amorphous GeSe2, reaction Ge-Se + H2O → Ge-OH + H-Se of one molecule with one Ge-Se bond, at one 2.36 Å bond picked as typical, with the attacked Ge bonded to 4 Se, and the leaving Se to 2 Ge at an angle of 95° to the bond, at the transition state by r2SCAN+rVV10 (remark: a learned potential made the glass; a higher saddle may lie on the way) => Bader charge of the attacked Ge 1.25 e, Bader charge of the leaving Se -0.57 e, Bader charge of the molecule's O -1.21 e, Bader charge of the transferred H 0.42 e
amorphous SiOCN containing 11 atomic percent hydrogen (modeled as Si40O40N18C10H14), reaction Si-C + HCl → Si-Cl + H-C of one molecule with one Si-C bond, mean value for 3 representative bonds by r2SCAN+rVV10 (remark: this method missed its lab check on reaction energies; the glass is a bond-switching model; many such bonds gave no path) => reaction energy (from the free gas and the empty glass, negative if favourable) -0.18 eV